Calculated properties

When Y6NbSe12 in R-3, no. 148 is calculated with DFT-r2SCAN, the lattice constant a is 12.27 Å, the lattice constant c is 11.71 Å, the density is 5.135 g/cm³, the mean distance to the nearest neighbour is 2.713 Å, the shortest distance from Y to its first shell of neighbours is 2.792 Å and the longest distance from Y to its first shell of neighbours is 3.155 Å.

When FePbTeO6 in P-31m, no. 162 is calculated with PET-OMat-S (machine-learned potential), the volume is 16.1 Å³/atom.